Mg3Cs4H10 in Cmce by r²SCAN → volume per atom 19 Å³/atom
ScTe4 in P4/mcc by r2SCAN+rVV10 → volume per atom 31 Å³/atom
RaGd2Si3O10 in P21/m by r²SCAN → volume per atom 14 Å³/atom
Ru18Mn2Ti9B8 in P4/mbm by r²SCAN → volume per atom 12 Å³/atom